HSEsol predicts that a neutral Al-on-Pt antisite defect (Al$_{\mathrm{Pt}}$) (12-fold site) in intermetallic Pt$_2$PdAl [Fmmm, orthorhombic] (simulation box of 32 atoms) has a density of states within about 0.4 eV of the Fermi level of 0.345 states/eV per atom.

PBEsol gives a substitutional S impurity at the Se site (S$_{\mathrm{Se}}$) in TaNbSe$_8$ (tantalum niobium selenide) [P422, tetragonal] (S doping level: 6.25%) (remark: doubtful: the cells may differ in a second way, such as a distortion that only some of them made, so their differences needn't come from the stated change) a density of states within about 0.4 eV of the Fermi level of 0.262 states/eV per atom.